crystal & symmetry & case & functional & surface formation energy [J/m^2] \\
\hline
orthorhombic LaNi4Si(010) & Cmmm, #65 & non-spin-polarized & LDA & 1.97 \\